DFT results

crystal & symmetry & method & theoretical band gap [eV] \\
\hline
CdLi2Sb2Zn & No. 160 & M06-SX & 1.1 \\
AlAs3B2InP & No. 8 & HSE06 & 0.7 \\